Relaxed structures from a DFT study of these cases, among others:
- a bilayer of GaSe-type GaInTe2 (Te-Ga-In-Te from the bottom) on GaSe-type GaInTe2 (Te-In-Ga-Te from the bottom) in AbbA BaaB stacking; sites lettered from the bottom, anions in capitals
- a bilayer of GaSe-type GaInTe2 (Te-Ga-In-Te from the bottom) on GaSe-type GaInTe2 (Te-In-Ga-Te from the bottom) in AbbA CbbC stacking; sites lettered from the bottom, anions in capitals
- a bilayer of GaSe-type GaInTe2 (Te-Ga-In-Te from the bottom) on GaSe-type GaInTe2 (Te-In-Ga-Te from the bottom) midway between AbbA BaaB and AbbA CbbC stacking; sites lettered from the bottom, anions in capitals
- a bilayer of GaSe-type GaInTe2 (Te-Ga-In-Te from the bottom) on GaSe-type GaInTe2 (Te-In-Ga-Te from the bottom) in AbbA AccA stacking; sites lettered from the bottom, anions in capitals
- a bilayer of GaSe-type GaInTe2 (Te-Ga-In-Te from the bottom) on GaSe-type GaInTe2 (Te-In-Ga-Te from the bottom) sliding from AbbA BaaB to AbbA CbbC stacking; sites lettered from the bottom, anions in capitals
- a bilayer of GaSe-type GaInTe2 (Te-Ga-In-Te from the bottom) on GaSe-type GaInTe2 (Te-In-Ga-Te from the bottom) with its upper layer shifted 1/6 of the cell's long diagonal from AbbA AccA stacking; sites lettered from the bottom, anions in capitals
- a bilayer of GaSe-type GaInTe2 (Te-Ga-In-Te from the bottom) on GaSe-type GaInTe2 (Te-In-Ga-Te from the bottom) with its upper layer shifted 5/12 of the cell's long diagonal from AbbA AccA stacking; sites lettered from the bottom, anions in capitals
- a bilayer of GaSe-type GaInTe2 (Te-Ga-In-Te from the bottom) on GaSe-type GaInTe2 (Te-In-Ga-Te from the bottom) with its upper layer shifted 7/12 of the cell's long diagonal from AbbA AccA stacking; sites lettered from the bottom, anions in capitals

They can include metastable forms, forms that only their symmetry keeps from distorting, and reference structures, such as a clean host or a free molecule. Many lattices were held, and may come from another functional.

A free-standing sheet (2 Ga, 2 In and 4 Te atoms), relaxed in r2SCAN+rVV10:
8
Lattice="3.6169 -2.0882 0 3.6169 2.0882 0 0 0 28" pbc="T T F"
Te 0 0 6.543
In 2.411 0 7.995
Ga 2.411 0 10.603
Te 0 0 11.829
Te 0 0 16.171
Ga 4.823 0 17.397
In 4.823 0 20.005
Te 0 0 21.457

A free-standing sheet (2 Ga, 2 In and 4 Te atoms), relaxed in r2SCAN+rVV10 with the layers' lateral shift held:
8
Lattice="3.6169 -2.0882 0 3.6169 2.0882 0 0 0 28" pbc="T T F"
Te 0.022 0 6.724
In 2.433 0 8.176
Ga 2.392 0 10.785
Te 7.209 0 12.011
Te 1.23 0 15.989
Ga 6.047 0 17.215
In 6.007 0 19.824
Te 1.184 0 21.276

A free-standing sheet (2 Ga, 2 In and 4 Te atoms), relaxed in r2SCAN+rVV10:
8
Lattice="3.6169 -2.0882 0 3.6169 2.0882 0 0 0 28" pbc="T T F"
Te 0 0 6.955
In 2.411 0 8.407
Ga 2.411 0 11.015
Te 0 0 12.241
Te 2.411 0 15.759
Ga 0 0 16.985
In 0 0 19.593
Te 2.411 0 21.045

A free-standing sheet (2 Ga, 2 In and 4 Te atoms), relaxed in r2SCAN+rVV10 with the layers' lateral shift held:
8
Lattice="3.6169 -2.0882 0 3.6169 2.0882 0 0 0 28" pbc="T T F"
Te 7.222 0 6.92
In 2.399 0 8.373
Ga 2.424 0 10.981
Te 0.012 0 12.207
Te 3.002 0 15.793
Ga 0.59 0 17.019
In 0.615 0 19.627
Te 3.026 0 21.08

A free-standing sheet (2 Ga, 2 In and 4 Te atoms), relaxed in r2SCAN+rVV10 with the layers' lateral shift held:
8
Lattice="3.6169 -2.0882 0 3.6169 2.0882 0 0 0 28" pbc="T T F"
Te 7.23 0 6.897
In 2.407 0 8.349
Ga 2.418 0 10.957
Te 0.002 0 12.183
Te 3.615 0 15.817
Ga 1.199 0 17.043
In 1.21 0 19.651
Te 3.621 0 21.103

A free-standing sheet (2 Ga, 2 In and 4 Te atoms), relaxed in r2SCAN+rVV10 with the layers' lateral shift held:
8
Lattice="3.6169 -2.0882 0 3.6169 2.0882 0 0 0 28" pbc="T T F"
Te 0.008 0 6.945
In 2.419 0 8.397
Ga 2.406 0 11.005
Te 7.223 0 12.23
Te 4.23 0 15.77
Ga 1.814 0 16.995
In 1.801 0 19.603
Te 4.212 0 21.055

A free-standing sheet (2 Ga, 2 In and 4 Te atoms), relaxed in r2SCAN+rVV10:
8
Lattice="3.6169 -2.0882 0 3.6169 2.0882 0 0 0 28" pbc="T T F"
Te 0 0 7.005
In 2.411 0 8.457
Ga 2.411 0 11.065
Te 0 0 12.289
Te 4.823 0 15.711
Ga 2.411 0 16.935
In 2.411 0 19.543
Te 4.823 0 20.995

A free-standing sheet (2 Ga, 2 In and 4 Te atoms), relaxed in r2SCAN+rVV10 with the layers' lateral shift held:
8
Lattice="3.6169 -2.0882 0 3.6169 2.0882 0 0 0 28" pbc="T T F"
Te 7.215 0 6.724
In 2.393 0 8.176
Ga 2.426 0 10.784
Te 0.022 0 12.01
Te 6.007 0 15.99
Ga 3.602 0 17.216
In 3.635 0 19.824
Te 6.047 0 21.276

A free-standing sheet (2 Ga, 2 In and 4 Te atoms), relaxed in rev-vdW-DF2:
8
Lattice="3.6413 -2.1023 0 3.6413 2.1023 0 0 0 28" pbc="T T F"
Te 0 0 6.547
In 2.428 0 8.014
Ga 2.428 0 10.644
Te 0 0 11.892
Te 0 0 16.108
Ga 4.855 0 17.356
In 4.855 0 19.986
Te 0 0 21.453

A free-standing sheet (2 Ga, 2 In and 4 Te atoms), relaxed in rev-vdW-DF2 with the layers' lateral shift held:
8
Lattice="3.6413 -2.1023 0 3.6413 2.1023 0 0 0 28" pbc="T T F"
Te 0.022 0 6.719
In 2.449 0 8.187
Ga 2.409 0 10.817
Te 7.257 0 12.065
Te 1.239 0 15.935
Ga 6.087 0 17.183
In 6.047 0 19.813
Te 1.192 0 21.281

A free-standing sheet (2 Ga, 2 In and 4 Te atoms), relaxed in rev-vdW-DF2:
8
Lattice="3.6413 -2.1023 0 3.6413 2.1023 0 0 0 28" pbc="T T F"
Te 0 0 6.949
In 2.428 0 8.416
Ga 2.428 0 11.047
Te 0 0 12.296
Te 2.428 0 15.704
Ga 0 0 16.953
In 0 0 19.584
Te 2.428 0 21.051

A free-standing sheet (2 Ga, 2 In and 4 Te atoms), relaxed in rev-vdW-DF2 with the layers' lateral shift held:
8
Lattice="3.6413 -2.1023 0 3.6413 2.1023 0 0 0 28" pbc="T T F"
Te 7.271 0 6.922
In 2.416 0 8.39
Ga 2.439 0 11.02
Te 0.012 0 12.268
Te 3.023 0 15.732
Ga 0.595 0 16.98
In 0.619 0 19.61
Te 3.046 0 21.078

A free-standing sheet (2 Ga, 2 In and 4 Te atoms), relaxed in rev-vdW-DF2 with the layers' lateral shift held:
8
Lattice="3.6413 -2.1023 0 3.6413 2.1023 0 0 0 28" pbc="T T F"
Te 7.281 0 6.91
In 2.425 0 8.378
Ga 2.432 0 11.008
Te -0.001 0 12.256
Te 3.642 0 15.744
Ga 1.209 0 16.992
In 1.216 0 19.622
Te 3.643 0 21.09

A free-standing sheet (2 Ga, 2 In and 4 Te atoms), relaxed in rev-vdW-DF2 with the layers' lateral shift held:
8
Lattice="3.6413 -2.1023 0 3.6413 2.1023 0 0 0 28" pbc="T T F"
Te 0.012 0 6.977
In 2.439 0 8.445
Ga 2.42 0 11.076
Te 7.266 0 12.321
Te 4.264 0 15.679
Ga 1.828 0 16.924
In 1.809 0 19.555
Te 4.236 0 21.023

A free-standing sheet (2 Ga, 2 In and 4 Te atoms), relaxed in rev-vdW-DF2:
8
Lattice="3.6413 -2.1023 0 3.6413 2.1023 0 0 0 28" pbc="T T F"
Te 0 0 7.046
In 2.428 0 8.514
Ga 2.428 0 11.145
Te 0 0 12.389
Te 4.855 0 15.611
Ga 2.428 0 16.855
In 2.428 0 19.486
Te 4.855 0 20.954

A free-standing sheet (2 Ga, 2 In and 4 Te atoms), relaxed in rev-vdW-DF2 with the layers' lateral shift held:
8
Lattice="3.6413 -2.1023 0 3.6413 2.1023 0 0 0 28" pbc="T T F"
Te 7.262 0 6.723
In 2.408 0 8.191
Ga 2.443 0 10.82
Te 0.024 0 12.068
Te 6.044 0 15.932
Ga 3.626 0 17.18
In 3.661 0 19.809
Te 6.089 0 21.277

A free-standing sheet (2 Ga, 2 In and 4 Te atoms), relaxed in optB86b-vdW:
8
Lattice="3.6303 -2.0959 0 3.6303 2.0959 0 0 0 28" pbc="T T F"
Te 0 0 6.552
In 2.42 0 8.024
Ga 2.42 0 10.648
Te 0 0 11.898
Te 0 0 16.102
Ga 4.84 0 17.352
In 4.84 0 19.976
Te 0 0 21.448

A free-standing sheet (2 Ga, 2 In and 4 Te atoms), relaxed in optB86b-vdW with the layers' lateral shift held:
8
Lattice="3.6303 -2.0959 0 3.6303 2.0959 0 0 0 28" pbc="T T F"
Te 0.023 0 6.723
In 2.443 0 8.195
Ga 2.4 0 10.819
Te 7.234 0 12.069
Te 1.237 0 15.931
Ga 6.07 0 17.181
In 6.028 0 19.805
Te 1.187 0 21.277

A free-standing sheet (2 Ga, 2 In and 4 Te atoms), relaxed in optB86b-vdW:
8
Lattice="3.6303 -2.0959 0 3.6303 2.0959 0 0 0 28" pbc="T T F"
Te 0 0 6.953
In 2.42 0 8.426
Ga 2.42 0 11.051
Te 0 0 12.301
Te 2.42 0 15.699
Ga 0 0 16.949
In 0 0 19.574
Te 2.42 0 21.047

A free-standing sheet (2 Ga, 2 In and 4 Te atoms), relaxed in optB86b-vdW with the layers' lateral shift held:
8
Lattice="3.6303 -2.0959 0 3.6303 2.0959 0 0 0 28" pbc="T T F"
Te 7.248 0 6.924
In 2.408 0 8.396
Ga 2.432 0 11.021
Te 0.012 0 12.271
Te 3.013 0 15.729
Ga 0.593 0 16.979
In 0.618 0 19.604
Te 3.037 0 21.076

A free-standing sheet (2 Ga, 2 In and 4 Te atoms), relaxed in optB86b-vdW with the layers' lateral shift held:
8
Lattice="3.6303 -2.0959 0 3.6303 2.0959 0 0 0 28" pbc="T T F"
Te 7.259 0 6.911
In 2.418 0 8.383
Ga 2.425 0 11.008
Te 0 0 12.257
Te 3.631 0 15.743
Ga 1.206 0 16.992
In 1.212 0 19.617
Te 3.632 0 21.089

A free-standing sheet (2 Ga, 2 In and 4 Te atoms), relaxed in optB86b-vdW with the layers' lateral shift held:
8
Lattice="3.6303 -2.0959 0 3.6303 2.0959 0 0 0 28" pbc="T T F"
Te 0.012 0 6.976
In 2.432 0 8.448
Ga 2.413 0 11.073
Te 7.245 0 12.32
Te 4.251 0 15.68
Ga 1.823 0 16.927
In 1.803 0 19.552
Te 4.224 0 21.024

A free-standing sheet (2 Ga, 2 In and 4 Te atoms), relaxed in optB86b-vdW:
8
Lattice="3.6303 -2.0959 0 3.6303 2.0959 0 0 0 28" pbc="T T F"
Te 0 0 7.043
In 2.42 0 8.515
Ga 2.42 0 11.14
Te 0 0 12.386
Te 4.84 0 15.614
Ga 2.42 0 16.86
In 2.42 0 19.485
Te 4.84 0 20.957

A free-standing sheet (2 Ga, 2 In and 4 Te atoms), relaxed in optB86b-vdW with the layers' lateral shift held:
8
Lattice="3.6303 -2.0959 0 3.6303 2.0959 0 0 0 28" pbc="T T F"
Te 7.239 0 6.726
In 2.399 0 8.198
Ga 2.437 0 10.822
Te 0.026 0 12.072
Te 6.025 0 15.928
Ga 3.613 0 17.178
In 3.651 0 19.802
Te 6.072 0 21.274

A free-standing sheet (2 Ga, 2 In and 4 Te atoms), relaxed in LDA:
8
Lattice="3.5664 -2.0591 0 3.5664 2.0591 0 0 0 28" pbc="T T F"
Te 0 0 6.662
In 2.378 0 8.109
Ga 2.378 0 10.68
Te 0 0 11.906
Te 0 0 16.094
Ga 4.755 0 17.32
In 4.755 0 19.891
Te 0 0 21.338

A free-standing sheet (2 Ga, 2 In and 4 Te atoms), relaxed in LDA with the layers' lateral shift held:
8
Lattice="3.5664 -2.0591 0 3.5664 2.0591 0 0 0 28" pbc="T T F"
Te 0.017 0 6.857
In 2.394 0 8.304
Ga 2.364 0 10.876
Te 7.113 0 12.102
Te 1.208 0 15.898
Ga 5.958 0 17.124
In 5.927 0 19.696
Te 1.172 0 21.143

A free-standing sheet (2 Ga, 2 In and 4 Te atoms), relaxed in LDA:
8
Lattice="3.5664 -2.0591 0 3.5664 2.0591 0 0 0 28" pbc="T T F"
Te 0 0 7.119
In 2.378 0 8.566
Ga 2.378 0 11.138
Te 0 0 12.367
Te 2.378 0 15.633
Ga 0 0 16.862
In 0 0 19.434
Te 2.378 0 20.881

A free-standing sheet (2 Ga, 2 In and 4 Te atoms), relaxed in LDA with the layers' lateral shift held:
8
Lattice="3.5664 -2.0591 0 3.5664 2.0591 0 0 0 28" pbc="T T F"
Te 7.122 0 7.08
In 2.366 0 8.528
Ga 2.389 0 11.1
Te 0.011 0 12.328
Te 2.961 0 15.672
Ga 0.583 0 16.9
In 0.606 0 19.472
Te 2.983 0 20.92

A free-standing sheet (2 Ga, 2 In and 4 Te atoms), relaxed in LDA with the layers' lateral shift held:
8
Lattice="3.5664 -2.0591 0 3.5664 2.0591 0 0 0 28" pbc="T T F"
Te 7.129 0 7.067
In 2.374 0 8.515
Ga 2.384 0 11.087
Te 0.001 0 12.314
Te 3.565 0 15.686
Ga 1.183 0 16.913
In 1.193 0 19.485
Te 3.57 0 20.933

A free-standing sheet (2 Ga, 2 In and 4 Te atoms), relaxed in LDA with the layers' lateral shift held:
8
Lattice="3.5664 -2.0591 0 3.5664 2.0591 0 0 0 28" pbc="T T F"
Te 0.011 0 7.142
In 2.388 0 8.59
Ga 2.371 0 11.163
Te 7.118 0 12.388
Te 4.176 0 15.612
Ga 1.789 0 16.837
In 1.773 0 19.41
Te 4.15 0 20.858

A free-standing sheet (2 Ga, 2 In and 4 Te atoms), relaxed in LDA:
8
Lattice="3.5664 -2.0591 0 3.5664 2.0591 0 0 0 28" pbc="T T F"
Te 0 0 7.223
In 2.378 0 8.671
Ga 2.378 0 11.244
Te 0 0 12.468
Te 4.755 0 15.532
Ga 2.378 0 16.756
In 2.378 0 19.329
Te 4.755 0 20.777

A free-standing sheet (2 Ga, 2 In and 4 Te atoms), relaxed in LDA with the layers' lateral shift held:
8
Lattice="3.5664 -2.0591 0 3.5664 2.0591 0 0 0 28" pbc="T T F"
Te 7.119 0 6.859
In 2.364 0 8.307
Ga 2.388 0 10.878
Te 0.017 0 12.104
Te 5.927 0 15.896
Ga 3.556 0 17.122
In 3.58 0 19.693
Te 5.958 0 21.141

A free-standing sheet (2 Ga, 2 In and 4 Te atoms), relaxed in r2SCAN+rVV10 with the layers' lateral shift held:
8
Lattice="3.6169 -2.0882 0 3.6169 2.0882 0 0 0 28" pbc="T T F"
Te 3.614 2.067 6.824
In 2.408 -0.021 8.276
Ga 2.416 0.017 10.885
Te 3.619 -2.064 12.111
Te 3.615 0.498 15.889
Ga 1.201 0.505 17.115
In 1.209 0.543 19.724
Te 3.62 0.543 21.176
